{"formula": "Si3Sn5", "sg": "P-4m2", "case": "+2.25% shear, axes [110] and [001]", "xc": "GFN1-xTB (tight binding)", "strain energy [meV atom⁻¹]": 1.014, "stress in shear [GPa]": 0.539}
{"formula": "NiPdS4Sr2", "sg": "C2/m", "xc": "GW (G0W0 from r2SCAN)", "calculated band gap [eV]": 0.72}
{"formula": "FeTe6Ti3", "sg": "R-3", "xc": "HISS", "density of states within about 0.2 eV of the Fermi energy [states/eV per atom]": 0.504}
{"formula": "Ba2IrO4", "sg": "I4/mmm", "case": "+1% biaxial strain in the (001) plane", "xc": "HSE06", "density of states within about 0.2 eV of the Fermi energy [states/eV per atom]": 0.411, "strain energy [meV atom⁻¹]": 2.967, "mean in-plane stress σ∥ (positive = tensile) [GPa]": 2.937}
{"formula": "Au2CoSn", "sg": "F-43m", "xc": "optPBE-vdW", "minimum optical phonon frequency ω_min at the Γ point (imaginary modes negative) [cm-1]": 82.63}
{"formula": "NiPdSiSr", "sg": "P6_3mc", "xc": "WC", "E_form [eV per atom]": -0.61}
{"formula": "Hf2SeTe", "sg": "P-6m2", "xc": "HSE06", "calculated band gap [eV]": 0.00}
{"formula": "magnesium aluminum oxide", "sg": "R3m", "case": "-2.4% axial strain in the [11-20] direction", "xc": "GW (G0W0 from r2SCAN)", "calculated band gap [eV]": 7.65}
{"formula": "BaEuIrZn6", "sg": "P3m1", "xc": "HSE06", "E_form [eV per atom]": -0.20}
{"formula": "WNbV2C3", "sg": "R3m", "xc": "r2SCAN", "mass density [g/cc]": 9.136, "avg. NN distance rNN [Å]": 2.084, "lattice parameter a [Å]": 2.989, "c lattice constant [Å]": 29.22, "average W-site bond length (3 nearest neighbors) [Å]": 2.093}
{"formula": "LaCo6As2", "sg": "P4/mmm", "xc": "PBEsol+DMFT", "max. long-lived d moment (PM state) [μB]": 1.325, "max. instantaneous d moment [μB]": 1.785, "quasiparticle mass renormalization": 2.728}
{"formula": "Fe4Ni", "sg": "I4/m", "xc": "r2SCAN", "spin polarization P close to the Fermi level [%]": -59.19, "highest spin moment of any atom [μB]": 2.797}